Calculated properties

When the point defect In_Bi in Pt2BiTe3 (space group P-3m1) (1 in 6) is calculated with r²SCAN, the mean density of states in a window of roughly ±0.4 eV centred on E_F is 0.389 states/eV per atom.
We ran HSE06 on NbWMo2Se8 (space group Cm) and found that its mean density of states in a window of roughly ±0.4 eV centred on E_F is 0.235 states/eV per atom.
We ran r²SCAN on C11b Cr2Al (space group I4/mmm) and found that its mean density of states in a window of roughly ±0.4 eV centred on E_F is 0.718 states/eV per atom.
We ran PBEsol on Si substituting for Ge (site 4 of 4) in ZrMn6GaGe5 (space group P-6m2) (1 in 15) and found that its mean density of states in a window of roughly ±0.4 eV centred on E_F is 0.633 states/eV per atom, its electron spin polarization in an energy window around E_F is 25.32 %, its total magnetization of the cell is 33.8 μB and its maximum spin magnetic moment on a single atom is 2.025 μB.
When Mg2HfIn (space group P4/mmm) is calculated with r2SCAN+D3(BJ), the mean density of states in a window of roughly ±0.4 eV centred on E_F is 0.415 states/eV per atom.
When Pd6Al5 (space group Immm) is calculated with v2-sregTM, the mean density of states in a window of roughly ±0.4 eV centred on E_F is 0.370 states/eV per atom.
When the neutral point defect Mo_W in ordered W0.5Mo1.5N (space group P-4m2) (24-atom cell) is calculated with rev-vdW-DF2, the mean density of states in a window of roughly ±0.4 eV centred on E_F is 0.613 states/eV per atom.
When RhIrPt2 (space group F222) is calculated with HSE06, the mean density of states in a window of roughly ±0.4 eV centred on E_F is 0.921 states/eV per atom and the E_mix (ref. RhPt3 and RhIr3, both I4/mmm) is 28.84 meV/atom.
When the point defect Ti_Np in NpSi3 (space group P4/mmm) (1 in 8) is calculated with HSE06, the mean density of states in a window of roughly ±0.4 eV centred on E_F is 0.407 states/eV per atom, the electron spin polarization in an energy window around E_F is 6.27 %, the total magnetization of the cell is 2.948 μB and the maximum spin magnetic moment on a single atom is 3.149 μB.
We ran HSE06 on ordered Be2Hf0.5Zr0.5 (space group C2/m) and found that its mean density of states in a window of roughly ±0.4 eV centred on E_F is 0.452 states/eV per atom and its E_mix (ref. Be2Hf and Be2Zr, both P6/mmm) is 0.366 meV/atom.
We ran r2SCAN+D3(BJ) on the neutral point defect Se_Pt (site 3 of 4) in TiPt4Se8Te2 (space group P3m1) (45-atom cell) and found that its mean density of states in a window of roughly ±0.4 eV centred on E_F is 0.314 states/eV per atom, its electron spin polarization in an energy window around E_F is 8.38 %, its total magnetization of the cell is 0.301 μB and its maximum spin magnetic moment on a single atom is 0.113 μB.
We ran r²SCAN on Co4Rh2Ni5 (space group P1) and found that its mean density of states in a window of roughly ±0.4 eV centred on E_F is 0.940 states/eV per atom, its electron spin polarization in an energy window around E_F is -66.19 %, its maximum spin magnetic moment on a single atom is 2.073 μB and its E_mix (ref. Rh6Ni5 and Co6Ni5, both P-1) is -7.669 meV/atom.